Simulation summary

| compound | method | result |
|---|---|---|
| Ca2Si(001)/Ba2NF(10-11) interface | r2SCAN+rVV10 with HSE06 band edges | valence band offset (Ca2Si relative to Ba2NF) 1.77 eV; conduction band offset (Ca2Si relative to Ba2NF) 0.61 eV |
| PdCoO2(0001)/CaF2(111) stack | r2SCAN+rVV10 | shortest nearest-neighbour distance across the interface 2.17 Å; interface dipole potential step ΔV 1.02 eV |